Within rev-vdW-DF2, (CH3)2NNH2 on acac-precovered Rh(111) (1.9 acac/nm²) (1.57 nm² cell, acac: acetylacetonate) is found to have a shortest bond from adsorbate N to surface Rh of 2.12 Å, a C-N bond length within the adsorbate of 1.48 Å and a N-N bond length within the adsorbate of 1.48 Å.